Calculated properties

a near-interface Si dangling bond backed by three C, SiO2 on 4H-SiC(1-100) (0.3 Å deep in the 4H-SiC, measured from interface 1) was studied in r2SCAN (remark: one site in one model; shallow levels aren't counted), where its stable charge state in the p-type limit (EF at the top of the 4H-SiC valence band) equals 1 e and its equilibrium charge state at EF = EC in 4H-SiC equals -1 e.

A Si atom (bonded to 3 O at 1.61 to 1.63 Å and 1 Si at 2.33 Å; 3.1 Å from the defect's centre; 0.6 Å into the amorphous SiO2 from the interface) at a Si dangling bond (backed by three O) (charge 0; spin moment 1 μB; 2.6 Å into the amorphous SiO2 from the interface) in a stack of SiO2/Si(001) (model 2) was studied in PBEsol ΔSCF on HSE06 geometries (remark: atoms' shifts narrowly missed their lab check; one small model of the interface; the frozen core made Si's shifts 12% too large in test molecules), where its initial-state contribution to the Si 2p core-level shift relative to the same atom without the defect equals 0.03 eV and its final-state contribution to the Si 2p core-level shift relative to the same atom without the defect equals -0.03 eV.

Within r2SCAN with spin–orbit coupling, cubic ScAg2In in #225 (at the r2SCAN equilibrium geometry) is found to have a mean Fermi velocity vF of 6.79 ×10⁵ m/s.

the gas-phase reaction Sc(NiPr2)3 → ScH(NiPr2)2 + iPrN=CMe2 was studied in ωB97M-V//PBE0-D3(BJ) (remark: not checked against measurements; the saddle lies below the separated products), where its one-step enthalpic barrier at 298 K equals 85.5 kJ mol⁻¹, its Gibbs free energy of activation at 298 K and 1 bar (one step) equals 85 kJ mol⁻¹, its Gibbs free energy of activation at 500 K and 1 bar (one step) equals 85 kJ mol⁻¹ and its Gibbs free energy of activation at 700 K and 1 bar (one step) equals 85 kJ mol⁻¹.

The reaction HfCp(NMe2)3 → Hf(C5H5)(NMe2)2* + NMe2* (HfCp(NMe2)3 = (cyclopentadienyl)tris(dimethylamido)hafnium) at a full inhibitor layer of 1,2,4-triazole (bound by triazole → C2H2N3* + ½ H2; 5.4 per nm²) on clean Cu(111) (1.48 nm² surface unit cell) was studied in r2SCAN+rVV10 (remark: not checked against measurements; a lower path may exist; an unconfirmed saddle; the inhibitors move aside, over an unknown barrier), where its transition-state energy relative to the separated reactants equals 1.05 eV, its activation energy Ea referenced to the adsorbed state equals 2.37 eV and its ETS(inhibited) − ETS(uninhibited), each at its best site equals 1.82 eV.

Within r2SCAN on r2SCAN+rVV10 geometries, a surface Al atom (bonded to 5 O, and to P of the adsorbate; 2.0 Å below the adsorbate-free surface's top heavy atom) beside intact adsorbed PH3 on amorphous Al2O3 with 7.2 OH per nm² (coverage 0.90 per nm²) (remark: one small patch, and a learned potential made the glass; the surface is metastable, as it has a lower form) is found to have a Bader effective charge of aluminum in the ground state of 2.50 e and a Bader charge on Al in the core-hole state, including the charge of the hole of 2.86 e.

the Xe + Hg system (two neutral atoms in free space) (lowest state found, E(AB) − E(A) − E(B)) was studied in scalar-relativistic Hartree-Fock (remark: not checked against measurements), where its two-body interaction energy at 2.6 Å separation equals 2.022 eV, its two-body interaction energy at 2.8 Å separation equals 1.245 eV, its two-body interaction energy at 3 Å separation equals 0.770 eV, its two-body interaction energy at 3.25 Å separation equals 0.421 eV, its two-body interaction energy at 3.5 Å separation equals 0.229 eV and its two-body interaction energy at 3.75 Å separation equals 0.123 eV.

Within LAK on r2SCAN geometries, an In atom (bonded to 6 O; 3.35 Å from the defect) at interstitial H (charge +1; as a hydroxyl; nearest metals In at 2.6 Å, Zn at 2.6 Å, In at 2.6 Å, In at 2.6 Å and In at 2.7 Å) in non-crystalline In–Ga–Zn oxide with [In]:[Ga]:[Zn] = 5:1:3 (remark: such values missed their lab check, which had only other elements; a learned potential made the glass) is found to have a C_Q(¹¹⁵In) of 255 MHz.

Within r2SCAN+rVV10 on rescaled rev-vdW-DF2 geometries, Zn placed in a single Ti vacancy 4.2 Å below the γ-TiAl(110) surface with Al termination (orientation given in four-atom-cell notation) (remark: the same calculation in rev-vdW-DF2 missed its lab check on pure metals; the slab may have a lower magnetic state) is found to have a reaction energy ΔE for host + Zn(s) → Zn-substituted host + Ti(s) of 0.42 eV.

[Cu(H2O)6]²⁺ + C2H3N = [Cu(C2H3N)(H2O)4]²⁺ + 2 H2O (aqueous) (ligand, in any protonation state: acetonitrile) was studied in PBE0-D3(BJ)/SMD//B3LYP-D4 with 12 explicit outer waters (remark: the same calculation in ωB97M-V/SMD missed its lab check; the method's mean absolute error on like measurements is 2.2 log units), where its log10 K_assoc at T = 25 °C equals 3.6.

Within r2SCAN on HSE06 geometries, C substituting for Si in β-silicon nitride (charge -3, spin 1/2, about C1 symmetry, nucleus: Si with 4 N at 1.73 to 1.77 Å, 3.03 Å from the atom with the most spin) (remark: this charge is never the stable one; the isotropic part lacks core polarization) is found to have an isotropic hyperfine constant a(²⁹Si) of -21.8 MHz and a ²⁹Si dipolar hyperfine coupling T (A∥ = a_iso + 2T) of -2.86 MHz.

the reaction SiF4(NH3)(g) + e⁻ → SiF4⁺(g) + NH3(g) + 2e⁻ was studied in B2GP-PLYP-D3(BJ)//ωB97X-D3(BJ) (remark: not checked against measurements), where its 0 K thermochemical threshold energy equals 15.64 eV.